Crystal, Space group, Case, Method, Result, expt.
Mg2NF, I41/amd, at 10 GPa, DFT-r2SCAN, minimum optical phonon frequency ω_min at the Γ point (imaginary modes negative) 120.5 1/cm; average κL at 300 K 20.69 W/m-K; lattice thermal conductivity perpendicular to the c axis at 300 K 23.93 W/m-K; c-axis component of the lattice thermal conductivity tensor at 300 K 14.22 W/m-K; direction-averaged lattice contribution to the thermal conductivity at 300 K with every element isotopically pure 21.28 W/m-K, -
monoclinic In3GaPSb3, "Pm, #6", sheared by +1.5% between the [001] and [010] axes, SOGGA, minimum optical phonon frequency ω_min at the Γ point (imaginary modes negative) 21.88 1/cm, -
rhombohedral zirconium disulphide, "R-3m, #166", biaxially strained by +1% in the (0001) plane, rVV10, minimum optical phonon frequency ω_min at the Γ point (imaginary modes negative) 20.13 1/cm, -
AgZn2InSe4, I-42m, -, AM05, minimum optical phonon frequency ω_min at the Γ point (imaginary modes negative) 48.90 1/cm, -
orthorhombic Al2BN2P, "Imm2, #44", -, DFT-PBEsol, minimum optical phonon frequency ω_min at the Γ point (imaginary modes negative) 244.2 1/cm, -
tetragonal Sc2ZnIn, "P4/mmm, #123", sheared by +6.75% between the [100] and [001] axes, DFT-r2SCAN, minimum optical phonon frequency ω_min at the Γ point (imaginary modes negative) 100.8 1/cm, -
rhombohedral Si5C3, "R3m, #160", -, MACE-MPA-0 (machine-learned potential), minimum optical phonon frequency ω_min at the Γ point (imaginary modes negative) 93.12 1/cm, -
InAl4P3As2, I-4m2, on the lattice of InGa4P3As2, DFT-r2SCAN, minimum optical phonon frequency ω_min at the Γ point (imaginary modes negative) 58.59 1/cm, -
rhombohedral MgLa2SnO6, "R-3, #148", uniaxial [0001] strain of +2.4%, DFT-HSE06, minimum optical phonon frequency ω_min at the Γ point (imaginary modes negative) -57.18 1/cm, -
Pt2PdZn4, I4/mmm, -, DFT-HSE06, minimum optical phonon frequency ω_min at the Γ point (imaginary modes negative) 39.30 1/cm, -
monoclinic thallous telluride, "C2/m, #12", lattice fixed to that of In2Te, DFT-r2SCAN, minimum optical phonon frequency ω_min at the Γ point (imaginary modes negative) 12.16 1/cm, -
cubic RhPSe, "P2_13, #198", 10 GPa, DFT-HSE06, minimum optical phonon frequency ω_min at the Γ point (imaginary modes negative) 154.7 1/cm, -
epsilon-dititanium nitride, "P4_2/mnm, #136", biaxially strained by -3% in the (110) plane, GFN1-xTB (tight binding), minimum optical phonon frequency ω_min at the Γ point (imaginary modes negative) -135.0 1/cm, -
Ba2CN2BrI, Cm, at 6 GPa, DFT-r2SCAN, minimum optical phonon frequency ω_min at the Γ point (imaginary modes negative) 63.56 1/cm; ε∞ (isotropic average) 3.703; n∞ (orientational average) 1.924, -
rock-salt SrO, Fm-3m, "+2.4% biaxial strain in the (110) plane, other dimensions held", DFT-PBEsol, minimum optical phonon frequency ω_min at the Γ point (imaginary modes negative) 156.3 1/cm; ε∞ (isotropic average) 3.870; n∞ (orientational average) 1.967, "unstrained SrO (Fm-3m): refractive index = 1.87 (average index); unstrained SrO (rock-salt, Fm-3m): electronic permittivity = 3.2"
orthorhombic Zn3MoN4, "Pmn2_1, #31", biaxially strained by -2% in the (001) plane, DFT-r2SCAN, minimum optical phonon frequency ω_min at the Γ point (imaginary modes negative) 107.7 1/cm; ε∞ (isotropic average) 7.093; n∞ (orientational average) 2.663, -
orthorhombic MgPb2Sn2S5, "Imm2, #44", -, DFT-PBEsol, minimum optical phonon frequency ω_min at the Γ point (imaginary modes negative) -65.53 1/cm, -
delafossite LaCuO2, -, "+2.4% (0001) biaxial strain, out-of-plane dimension fixed", DFT-r2SCAN, minimum optical phonon frequency ω_min at the Γ point (imaginary modes negative) 107.3 1/cm, -
zinc-blende gallium mononitride, "F-43m, #216", biaxially strained by -1.2% in the (110) plane, PBEsol+D3(BJ), minimum optical phonon frequency ω_min at the Γ point (imaginary modes negative) 561.1 1/cm; ε∞ (isotropic average) 5.825; n∞ (orientational average) 2.413, "unstrained GaN (zincblende, F-43m): electronic permittivity = 5.3 (300 K), refractive index = 2.5 (at 413 nm)"
Co3Ag2Ni3, P3m1, -, EAM (force field), minimum optical phonon frequency ω_min at the Γ point (imaginary modes negative) 35.65 1/cm, -
P2O2Se, I4/mmm, -, DFT (LDA), minimum optical phonon frequency ω_min at the Γ point (imaginary modes negative) -400.0 1/cm, -
monoclinic CsTlIn2Cl4, "P2/m, #10", -, PET-OMat-S (machine-learned potential), minimum optical phonon frequency ω_min at the Γ point (imaginary modes negative) -56.96 1/cm, -
α-rhombohedral elemental boron, -, -, r²SCAN+D4, minimum optical phonon frequency ω_min at the Γ point (imaginary modes negative) 490.7 1/cm; ε∞ (isotropic average) 9.026; n∞ (orientational average) 3.004; refractive index difference ne − no -0.429, "B (beta-rhombohedral, R-3m): electronic permittivity = 8.4 (polycrystal, short-wavelength side of the 21 um absorption band); B (phase not stated): refractive index = 3.4"
orthorhombic Zn3Se2Te, "Imm2, #44", -, DFT-PBEsol, minimum optical phonon frequency ω_min at the Γ point (imaginary modes negative) 57.56 1/cm, -